Simulation summary

clean Ge(100)-p(2×2) buckled-dimer surface after addition of 4.7 F atoms per nm², recoil ejection of GeF from the surface, GeF with 3 Ge-Ge bonds to the surface given 6.046 eV of translational energy straight out along the normal, its Ge starting 1.64 Å under the highest atom, single run in a 1.28 nm² cell at 0 K | r2SCAN molecular dynamics | mag. moment on the GeF (atomic spheres, 165.71 fs) 0.18 μ_B | mag. moment on the GeF (atomic spheres, 208.21 fs) 0.26 μ_B